TiAl<sub>3</sub> (space group I4/mmm), He interstitial migration, highest saddle point for diffusion in the (001) plane, He coordinated by 3 Al by r²SCAN => nearest He–Al separation 1.81 Å, shortest distance from He to any Al site of the undistorted host lattice 1.25 Å, He hop length 2.73 Å